rhombohedral CaTl₂O₂ in R3̄m, #166; r2SCAN+rVV10; electron band mass 0.89 m_e
AgCuGa2Se4 in I-4, at 6 GPa; HSE06; minimum optical phonon frequency ω_min at the Γ point (imaginary modes negative) 30.94 cm-1